an interstitial O2 molecule in amorphous Ga-Zn oxide (Ga:Zn = 2:1) by HSE06 hybrid DFT (remark: a learned potential made the glass; not checked against measurements, and a related check on crystals missed) → standard deviation over sites beside voids of the effective correlation energy U 0.46 eV